{"compound": "2H-AlN", "system": "beryllium incorporated on the aluminum sublattice neighboring zinc incorporated on the aluminum sublattice (Be_Al–Zn_Al), charge +1, spin 3/2, about Cs symmetry, nucleus: N with 3 Al at 1.89 Å, with the most spin", "method": "r2SCAN on HSE06 geometries", "remark": "a lower, rearranged state exists; a state with opposed spins is lower; the ground state is unsure; in a test radical the isotropic part was over 25% off the all-electron value", "¹⁴N Fermi contact hyperfine constant [MHz]": 14.7, "¹⁴N anisotropic hyperfine constant b (A∥ = a + 2b) [MHz]": 11.6}